Computed values

We ran DFT (r2SCAN) on Sm2Al3O6N (P-421m) and found that its bulk modulus B0 is 140 GPa.